| crystal | symmetry | functional | computed largest E$_{g}$ near the Fermi energy [eV] | computed energy of the lowest unoccupied state relative to the highest occupied state [eV] |
|---|---|---|---|---|
| Zn3SSeTe | Imm2 | HSE06 | 2.179 | 2.179 |